Simulation summary

ordered Mg0.75Cd0.25Te (space group P-43m, no. 215), Cu_Mg, ordered phase of the alloy
functional: HSE06
remark: a charge may not be stable; this method missed its lab check
most positive stable charge: 1 e

ordered GeSe0.25S0.75 (space group P-1, no. 2), Cr_i, ordered phase of the alloy
functional: r²SCAN+rVV10 with HSE06 band edges
remark: a lower state may be missing; a charge may not be stable; a further charge may be stable
most positive stable charge: 3 e

BiSbTe3 (space group P2/m, no. 10), Cr_i, ordered phase of the alloy
functional: HSE06
remark: a lower state may be missing; a charge may not be stable; a further charge may be stable; this method missed its lab check
most positive stable charge: 3 e

ordered ZnSe0.25S0.75 (space group P-43m, no. 215), Y_Zn, ordered phase of the alloy
functional: HSE06
remark: this method missed its lab check
most positive stable charge: 1 e
lowest stable defect charge state: 0.00 e

monoclinic As2Se3 (space group P21/c), interstitial Ar
functional: HSE06
remark: the carriers may be the host's own; a lower state may be missing; the guest may have taken a host atom's site; this method missed its lab check
most positive stable charge: 2 e

ordered Hf0.5Zr0.5O2 (space group P-1, no. 2), Ce_Hf, ordered phase of the alloy
functional: HSE06
remark: a further charge may be stable; not checked against measurements
most positive stable charge: 0.00 e
lowest stable defect charge state: -1 e

Al7BN8 (space group Cm, no. 8), Pb_B, ordered phase of the alloy
functional: r²SCAN with HSE06 band edges
remark: this method missed its lab check
most positive stable charge: 1 e
lowest stable defect charge state: -1 e

ordered Mg0.5Zn0.5Se (space group P-4m2, no. 115), Ta_Mg, ordered phase of the alloy
functional: r²SCAN+rVV10 with HSE06 band edges
most positive stable charge: 3 e

Aurivillius-phase SrBi2Ta2O9 (space group Cmc21), C on Sr's site
functional: HSE06
remark: a further charge may be stable
most positive stable charge: 2 e
lowest stable defect charge state: 0.00 e

B-Nb2O5 (space group C2/c), Sr on Nb's site
functional: HSE06
most positive stable charge: 3 e
lowest stable defect charge state: -3 e

ordered In0.5Al0.5P (space group P-4m2, no. 115), Mo_i
functional: HSE06
remark: a lower state may be missing; a charge may not be stable; this method missed its lab check
most positive stable charge: 3 e

hexagonal La2O3 (space group P-3m1), interstitial Mn
functional: r²SCAN with HSE06 band edges
remark: a lower state may be missing; a further charge may be stable; the carriers may be the host's own; a charge may not be stable
most positive stable charge: 5 e

ZrO2 (space group P42/nmc), Al on Zr's site
functional: HSE06
remark: not checked against measurements
most positive stable charge: 3 e
lowest stable defect charge state: -1 e

rutile GeO2 (space group P42/mnm), K on Ge's site
functional: DD-RSH-CAM
remark: a further charge may be stable
most positive stable charge: 3 e
lowest stable defect charge state: -3 e

Lu on Mo's site in free-standing monolayer 2H-MoS2
functional: dielectric-dependent range-separated hybrid r²SCAN
remark: a further charge may be stable
stable charge state, max.: 1 e
lowest thermodynamically stable charge state: -2 e

Si2CN4 (space group Aea2, no. 41), Cd_C
functional: HSE06
remark: a charge may not be stable; a further charge may be stable; the carriers may be the host's own
most positive stable charge: 4 e

zinc-blende BP, vanadium on the B site
functional: r²SCAN with HSE06 band edges
remark: a charge may not be stable; this method missed its lab check
most positive stable charge: 1 e
lowest stable defect charge state: 0.00 e

InAl3P4 (space group P-43m), Sn on In's site, an ordered alloy
functional: HSE06
remark: a further charge may be stable; this method missed its lab check
most positive stable charge: 1 e
lowest stable defect charge state: 0.00 e

Zn2SnO4 (space group P4122), interstitial N
functional: r²SCAN with HSE06 band edges
remark: a lower state may be missing; a further charge may be stable
most positive stable charge: 3 e

orthorhombic Ta3N5, Mn_Ta, 8f position, CN = 6 (N), average neighbour distance 2.09 Å
functional: r²SCAN with HSE06 band edges
remark: a further charge may be stable; this method missed its lab check
most positive stable charge: 1 e

rhombohedral LaAlO3 (space group R-3c, no. 167), Ag_Al
functional: DD-RSH-CAM
most positive stable charge: 2 e
lowest stable defect charge state: -2 e

diamond cubic Si (space group Fd-3m, no. 227), Ti_Si
functional: DD-RSH-CAM
remark: this method missed its lab check
most positive stable charge: 0.00 e
lowest stable defect charge state: -1 e

zinc-blende BN, Mn_i
functional: HSE06
remark: a lower state may be missing; this method missed its lab check
most positive stable charge: 2 e
lowest stable defect charge state: -1 e

Al4Sb3As (space group P-43m), F on As's site, an ordered alloy
functional: HSE06
most positive stable charge: 2 e

ordered In0.25Al0.75As (space group P-43m, no. 215), Mo_In, ordered phase of the alloy
functional: DD-RSH-CAM
most positive stable charge: 1 e
lowest stable defect charge state: -1 e

ordered AlSb0.5As0.5 (space group P-4m2, no. 115), S_Sb, ordered phase of the alloy
functional: r²SCAN+rVV10 with HSE06 band edges
remark: this method missed its lab check
most positive stable charge: 1 e
lowest stable defect charge state: 0.00 e

ordered In0.75Al0.25As (space group P-43m, no. 215), I_As, ordered phase of the alloy
functional: DD-RSH-CAM
most positive stable charge: 2 e
lowest stable defect charge state: 0.00 e

orthorhombic Sb2Se3 (space group Pnma), interstitial F
functional: r²SCAN+rVV10 with HSE06 band edges
remark: a lower state may be missing
most positive stable charge: 1 e
lowest stable defect charge state: -1 e

zinc-blende Ge0.5Si0.5 (space group F-43m, no. 216), K_Ge
functional: HSE06
remark: a charge may not be stable; a further charge may be stable
most positive stable charge: 1 e

zinc-blende ZnSe, O_i
functional: r²SCAN with HSE06 band edges
remark: a lower state may be missing
most positive stable charge: 1 e

zinc-blende CdTe, F_Te
functional: DD-RSH-CAM
remark: this method missed its lab check
most positive stable charge: 1 e
lowest stable defect charge state: -1 e

rock-salt PbS, Ag_i
functional: r²SCAN+rVV10 with HSE06 band edges
remark: a lower state may be missing; this method missed its lab check
most positive stable charge: 1 e
lowest stable defect charge state: 0.00 e